Simulation summary

Compound	Symmetry	System	Method	net unpaired spin inside the atomic Voronoi polyhedron [electrons]
diamond cubic Si	Fd-3m	interstitial Fe, charge +1, spin 3/2, about C3v symmetry, nucleus: Si with 4 Si at 2.35 to 2.42 Å and 1 Fe at 2.43 Å, 2.43 Å from the atom with the most spin, mean of 3 alike	PBEsol on HSE06 geometries	0.060